- amorphous InGaZnO4 quenched at 3 K/ps, Ga atom (bonded to 4 O; 2.14 Å from the defect) at an O vacancy (charge 0; the missing O was bonded to 1 In, 1 Ga and 1 Zn; nearest metals In at 1.7 Å, Zn at 2.0 Å, Ga at 2.1 Å, Zn at 2.8 Å and Ga at 3.1 Å): LAK on r2SCAN geometries (remark: such values missed their lab check; a learned potential made the glass; it may ionize in a larger cell) ⁷¹Ga QCC (C_Q) -16.4 MHz
- single copper adatom on tantalum (110) subjected to 1.5% in-plane biaxial compression: r2SCAN+rVV10 nearest-neighbor Ta distance at the lowest-energy site 2.56 angstrom, vertical adatom height in the most favourable adsorption site, referenced to the clean surface's outermost atom 1.91 angstrom, Bader charge at the preferred adsorption site -0.44 e, adatom spin moment magnitude (Hirshfeld) at the preferred adsorption site 0.00 μB
- SiH2Cl2 adsorbed on bare Si(100), with buckled dimers (p(2×2)), coverage 0.85 per nm², intact: RPA@PBEsol//r2SCAN+rVV10 (remark: not checked against measurements; at best metastable, as a reacted form is lower in r2SCAN+rVV10) adsorption energy, defined as E(adsorbate/surface) − E(surface) − E(free adsorbate) -0.32 eV
- hexagonal lanthanum sesquioxide, H_i-H_i, in its lowest form at each charge: DD-r2SCAN (remark: the pair may not be bound; not checked against measurements) relaxation volume in charge state -2 with the Fermi level at the valence band maximum 6.8 Å3, relaxation volume for q = -2, EF at the CBM 5.8 Å3, biaxial strain coefficient of the formation energy ((001) plane, tensile strain positive) in charge state -2, Fermi energy at the valence-band maximum -200 meV/%, strain sensitivity of the defect formation energy under [100] uniaxial tensile stress, signed minimum over orientations (q = -2, Fermi level at VBM) -43 meV/%, formation energy change per unit tensile strain under [100] uniaxial stress, highest value over orientations, q = -2, EF at the valence band maximum -29 meV/%
- the Y vacancy on Si-terminated CrB-type YSi(110), ideal cut, lowest-energy termination: RPBE (remark: not checked against measurements; its lowest form is 2 × Si vacancy plus Y vacancy plus 2 × Si adatom; a lower form of the defect may exist; uses lower magnetic states in which it wasn't relaxed; this ideal face wouldn't be stable in equilibrium) effective formation energy for the stoichiometric composition of the bulk at 300 °C, relative to that bulk 1.66 eV
- reaction CH4* → CH3* + H* on Al-terminated RuAl(100) precovered with 5.6 CH3 per nm², 1.07 nm² cell: harmonic transition-state theory on RPBE//rev-vdW-DF2 (remark: the layer rearranges into a higher form than its reference, and a lower one may exist) log₁₀(k_−1/s⁻¹), reverse step, per site with θ = 1 for each reacting adsorbate, T = 300 °C 3.3
- the gas-phase dissociation GeMe3(tBu)⁺ → GeMe2(tBu) + CH3⁺: ωB97M-V//ωB97X-D3(BJ) (remark: not checked against measurements) ΔE_diss(0 K) 5.21 eV
- a 4-atom Sb cluster on bare cubic TaN(100), distorted, lowest form found, unreacted with the surface: RPBE (remark: the same calculation in r2SCAN+rVV10 missed its lab check; a soft, vacancy-free slab, unlike the real crystal) energy gain per atom on clustering of isolated adatoms (positive if clustering is favorable) 0.63 eV, energy to remove one atom from the cluster as an isolated adatom 0.90 eV, energy released per atom on forming the adsorbed cluster from free gas-phase atoms (positive if exothermic) 2.82 eV, E_2 + E_2 − EN (adsorbed clusters, N the total number of atoms) 0.53 eV
- amorphous Ga2O3, O atom (neighbours Ga at 1.88 Å (which has 3 O), Ga at 1.92 Å (5 O), Ga at 1.93 Å (5 O); 2.9 Å from the defect) at an O vacancy (charge +1; the missing O was bonded to 3 Ga; nearest metals Ga at 1.8 Å, Ga at 1.9 Å, Ga at 2.2 Å, Ga at 3.4 Å and Ga at 3.5 Å): HSE06 on r2SCAN geometries (remark: not checked against measurements; a learned potential made the glass; this form is never the stable one in HSE06) isotropic ¹⁷O hyperfine constant a_iso -59.1 MHz, oxygen-17 principal hyperfine parameter A of smallest magnitude -45.1 MHz, ¹⁷O hyperfine coupling Ayy (intermediate-magnitude principal value) -45.6 MHz, principal ¹⁷O hyperfine coupling constant of largest magnitude -86.6 MHz
- scission of CH3CHO* into CH3CO* and H* on the (011) face of IrSi terminated by Si (axes b < a < c): rev-vdW-DF2 stretched C-H bond length in the TS geometry (bond breaking) 1.65 angstrom, magnitude of the TS imaginary frequency with the slab atoms held fixed 566 cm-1, Bader charge on the adsorbate in the transition state (net) -0.74 e, ZPE correction to the forward barrier -0.14 eV
- Ge (germanium), In_Ge defect, charge -1, no free-carrier scattering: PBEsol (partly with r2SCAN force constants) + T-matrix and Boltzmann transport (remark: the same calculation in r2SCAN missed its lab check on dopants that give free carriers; the host's gap nearly or wholly closes in this functional) threshold defect concentration (10% decrease in lattice thermal conductivity κ_lat, 300 K) 1.8e+19 per cm³, threshold defect concentration (50% decrease in lattice thermal conductivity κ_lat, 300 K) 5.5e+20 per cm³
- a-Ta2O5 slab with 4.7 surface OH per nm², (dimethylamino)trimethylsilane adsorbed, 1.27 nm² cell, gas at 10 Pa: transition-state theory on HSE06-D3(BJ)//r2SCAN+rVV10 (remark: not checked against measurements; one patch of a glass that a learned potential made; the slab has a lower form) log10 θeq of the intact molecule at 250 °C, neglecting reactions -3.3
- (10-10)-oriented GaN whose outermost Ga atoms each carry one NH2 and whose outermost N atoms each carry one H, Si atom (in C3H9Si; bonded to 3 C, and to N of the surface) of the adsorbed product of the step N-H* + SiMe3(NMe2) → N-SiMe3* + HNMe2, coverage 1.01 per nm²: r2SCAN on r2SCAN+rVV10 geometries (remark: the product may have lower forms) Bader atomic charge q(Si) in the electronic ground state 2.86 e, QTAIM charge of Si in the presence of the core hole, including the hole's charge 2.13 e, Bader electrons gained by the adsorbate upon core-hole creation (overestimates the charge transfer) 0.33
- Ti(NMe2)4 adsorbed on bare AlN(10-10), coverage 0.59 per nm², intact: rev-vdW-DF2//r2SCAN+rVV10 (remark: not checked against measurements; partly dissociated, with a bond stretched by over 18%) adsorption energy, defined as E(adsorbate/surface) − E(surface) − E(free adsorbate) -4.20 eV
- In-Ga-Zn oxide (amorphous, 10:1:1 metal atomic ratio), O atom (bonded to 4 In; 3.98 Å from the defect) at interstitial H (charge -1; as H on metal; nearest metals In at 1.9 Å, In at 2.2 Å, In at 2.5 Å, In at 3.4 Å and In at 3.6 Å): DFT-r2SCAN (remark: such values missed their lab check; a learned potential made the glass; usually not the lowest form at this charge; includes a lasting rearrangement of the glass) ¹⁷O C_Q -3.11 MHz, quadrupolar asymmetry 0.31
- a parallel bilayer of boron phosphide on WS2 in AbA Bc stacking, sites lettered from the bottom, anions in capitals, strained to a common lattice: r2SCAN+rVV10 (remark: not checked against measurements) theoretical bandgap 1.03 eV
- adsorbate-free Mo (110) facet, surface Mo atom (bonded to 10 Mo, and to S of the adsorbate; 0.1 Å above the adsorbate-free surface's top heavy atom; one of 2 alike) beside intact adsorbed HexSH, coverage 0.89 per nm²: r2SCAN on r2SCAN+rVV10 geometries (remark: at best metastable, as a reacted form is lower) Bader atomic charge q(Mo) in the electronic ground state 0.12 e, QTAIM charge of Mo in the presence of the core hole, including the hole's charge -0.33 e
- *MoCl4 + *H → *MoCl3 + *HCl over Mo/N-terminated β-phase Mo2N(001): harmonic transition-state theory on r2SCAN+rVV10//rev-vdW-DF2 (remark: the same calculation in rev-vdW-DF2 missed its lab check on barriers; may include the slab's own magnetism; only an estimate, as no saddle converged) log10 of the forward rate coefficient in s⁻¹ per surface site at 200 °C, for unit coverages of the reactants -15.7, log10 of the forward rate coefficient in s⁻¹ per surface site at 300 °C, for unit coverages of the reactants -10.5, log10 of the forward rate coefficient in s⁻¹ per surface site at 400 °C, for unit coverages of the reactants -6.7, log₁₀(k_−1/s⁻¹), reverse step, per site with θ = 1 for each reacting adsorbate, T = 300 °C 11.1
- Al7Cu2Ca3 (R-3m), r2SCAN structure: PBEsol + Boltzmann transport with a constant mean free path (remark: the same calculation in r2SCAN missed its lab check) 295 K ordinary Hall coeff. (low field, B along a, − for electrons, + for holes) 1.19 ×10⁻¹⁰ m³/C, weak-field ordinary Hall constant at 295 K for a c-axis field (positive if hole-like) 1.69 ×10⁻¹⁰ m³/C, ordinary Hall coefficient R0 in the weak-field limit at 295 K, averaged over directions (negative for electron-like carriers) 1.36 ×10⁻¹⁰ m³/C
- aqueous cleavage of the Si-Si bond of SiH3-SiH3 (a cluster model of silicon) by acid hydrolysis with H3O⁺, 3 further explicit waters, etchant at 1 mol/L, direct path with no adduct: DLPNO-CCSD(T)/CBS//B3LYP-D4 plus ωB97M-V/SMD solvation (remark: this method missed its lab check; the change with temperature is unreliable; probably too high, as the hydronium must stay beside the bond) log₁₀(k_TST/s⁻¹) per bond (80 °C, [etchant] = 1 M) -15.9, log₁₀(k_TST/s⁻¹) per bond (160 °C, [etchant] = 1 M) -12.2
- Cu(100), with half a layer of Cl in fourfold hollows (c(2×2)), reaction SiMe3(NMe2) → C5H14NSi* + H* (by C-H scission, on the surface's metal atoms; SiMe3(NMe2) = (dimethylamino)trimethylsilane), 1.01 nm² cell: r2SCAN+rVV10 (remark: not checked against measurements) adsorbed-product state energy with respect to the isolated reactants 0.21 eV
- polar orthorhombic (Pca21) HfO2 with Mg on 3.12% of the cation sites and compensating vacancies on 1.56% of the O sites, (111) film at -1% biaxial strain, one quasi-random Hf31MgO63 cell, uniform polarization reversal with oxygen crossing the cation planes, through Pbcm: DFT-r2SCAN (remark: the same calculation in r2SCAN+rVV10 missed its lab check; real films switch at far lower fields) intrinsic Ec from the steepest slope of the path (forward) 18.0 MV/cm, intrinsic coercive field for backward switching, from the steepest slope of the energy path 18.1 MV/cm
- amorphous In-Ga mixed oxide with a molar In-to-Ga ratio of 2:1, O vacancy (charge +1; the missing O was bonded to 2 In and 2 Ga; nearest metals Ga at 1.8 Å, Ga at 1.9 Å, In at 2.6 Å, In at 2.9 Å and Ga at 3.4 Å): DFT-HSE06 (remark: not checked against measurements; a learned potential made the glass) energy relative to the average of the states with one more and one fewer electron (positive means this form is never stable) 1.67 eV
- gaseous GeCl3(acac), name: (acetylacetonato)trichlorogermane: PBE0-D3(BJ)//ωB97X-D3(BJ) (remark: not checked against measurements) vertical ionization energy 9.46 eV, adiabatic ionization potential with rearrangement of the cation 8.87 eV, electron affinity at the fixed neutral geometry 0.96 eV, adiabatic EA 1.52 eV, VDE of the anion 1.99 eV
- complex of B-for-Al and Sc-for-Al substitutions at a (10-10)-plane 180° domain wall in the wurtzite phase of AlN, the zigzag inversion boundary IDB*, charge 0, defect at (0.333, 0.667, 0) and (-0.667, -0.333, 0) of the non-polar parent's cell, one defect per 93 Å² of wall: r2SCAN+rVV10 minimum B bond length at the lowest-energy domain-wall site 1.60 angstrom, AIM charge of B (Bader partitioning) at its optimal site at the domain wall 2.20 e, minimum Sc bond length at the lowest-energy domain-wall site 2.00 angstrom, AIM charge of Sc (Bader partitioning) at its optimal site at the domain wall 1.89 e, distance from B to its nearest bonded neighbour in the preferred domain 1.61 angstrom, q_Bader(B) in the preferred domain 2.18 e
- first transition state in the aqueous cleavage of the Zr-N bond of Zr(OH)3-NHZr(OH)3 (a cluster model of the oxidised surface of a nitride of Zr) by HF, 3 further explicit waters, etchant at 1 mol/L, a path on which the metal first binds the new group; at this point: Zr-F forms: ωB97M-V/SMD//B3LYP-D4 Wiberg bond index of the Zr–N bond to the leaving group 0.57, intrinsic atomic orbital partial charge on the central zirconium atom 1.79 e, IAO charge on the leaving N -0.98 e, Wiberg index of the developing Zr···F bond 0.07
- α-cristobalite SiO2(101) slab bearing 4.9 single silanols (≡Si-OH) per square nanometer of surface, band of the Si-O stretch of O bonded to Hf and Si (mixed with the Hf-O stretch of O bonded to Hf and Si; one mode per cell) at the reacting site after the step O-H* + HfBr4 → O-HfBr3* + HBr, 1.6 nm² cell: DFT-PBEsol (remark: such values missed their lab check in r2SCAN+rVV10; the product may have lower forms) ω_harm 1004 cm-1
- CH2CCCHCHC adsorbed on the Al/Ir-terminated IrAl(110) surface: RPBE//rev-vdW-DF2 (remark: the same calculation in rev-vdW-DF2 missed its lab check) formation energy relative to CH4(g) and H2(g) 9.03 eV
- bilayer SnSe2 in the antiparallel AbC CbA configuration, at +2% biaxial strain, sites lettered from the bottom, anions in capitals: HSE06-D3(BJ) on r2SCAN+rVV10 geometries (remark: not checked against measurements; sensitive to the layer spacing, which this method didn't relax) stacking energy ΔE_stack relative to the AbC AcB registry 158.17 meV per unit cell
- amorphous Ga-Zn oxide (Ga:Zn = 1:1), O atom (neighbours Ga at 1.80 Å (which has 4 O), Ga at 1.86 Å (4 O), Zn at 2.00 Å (4 O); 2.24 Å from the defect) at an O vacancy (charge +1; the missing O was bonded to 1 Ga and 2 Zn; nearest metals Zn at 1.6 Å, Zn at 2.0 Å, Ga at 2.8 Å, Ga at 3.2 Å and Ga at 3.4 Å): HSE06 on r2SCAN geometries (remark: a learned potential made the glass; this form is never the stable one in HSE06) local s spin magnetization inside the PAW sphere 0.006 electrons, p-orbital spin population in the atom's PAW sphere 0.032 electrons
- diffusion of the Si self-interstitial along the coincidence interface of B20 CoSi(001) with Ti-terminated TiN(111), matched at 6:15 surface cells, rotated by 0°, TiN strained by 1.5% and -2.4%: DFT-PBEsol (remark: the same calculation in r2SCAN missed its lab check; an idealized interface; not relaxed in its magnetic state; the defect's lowest form includes an antisite, and might come apart; the interface was relaxed in a higher electronic state) lowest-direction migration energy relative to bulk 1.15 eV, migration barrier in the easiest direction minus the bulk's, plus the segregation energy -3.50 eV
- La-doped, O-deficient tetragonal Hf0.5Zr0.5O2 (P42/nmc) with La on 6.25% of cation sites and compensating vacancies on 1.56% of O sites, clamped to the polar phase's (111) plane at +2% biaxial strain, in its own lowest orientation, one quasi-random Hf15Zr15La2O63 cell: r2SCAN+rVV10 (remark: the tetragonal cell is distorted, and is tetragonal only on average) average Bader charge per La atom 2.15 e, average Bader charge per Hf atom 2.73 e, average Bader charge per Zr atom 2.69 e, average Bader charge per O atom -1.36 e